{"formula": "MgBrAt", "sg": "C2/m", "case": "sheet, 1 layer", "xc": "LDA", "heat of formation [eV atom⁻¹]": -1.35}
{"formula": "Zr5In", "sg": "Cmmm", "xc": "r2SCAN+D3(BJ)", "heat of formation [eV atom⁻¹]": -0.19}
{"formula": "Ga2NP", "sg": "Pmc21", "xc": "PBEsol", "heat of formation [eV atom⁻¹]": -0.33}
{"formula": "Ga6AlInSe4S4", "sg": "Cm", "xc": "SOGGA", "remark": "doubtful: it includes the strain energy of another functional's geometry", "heat of formation [eV atom⁻¹]": -0.57}